Formula & System & Theory & Remark & top zone-centre optical mode [cm-1] \\
\hline
tungsten diselenide (WSe2) & free-standing 2D crystal, +4% in-plane biaxial strain & optB86b-vdW & without LO-TO splitting & 289 \\